DFT results

We ran PBE on CrTi6C4Ge [P-6m2] and found that its ΔHf is -0.69 eV/atom. When the tin molybdenum selenide SnMoSe4 [P-3m1] is calculated with rev-vdW-DF2, the ΔHf is -0.29 eV/atom. We ran PBE on Ni3Fe [R-3m] (remark: doubtful: it includes the strain energy of another functional's geometry) and found that its ΔHf is 0.00 eV/atom. When ordered Sr0.5Ca0.5SnO3 [I-42m] is calculated with LAK (remark: doubtful: it includes the strain energy of another functional's geometry), the ΔHf is -2.55 eV/atom.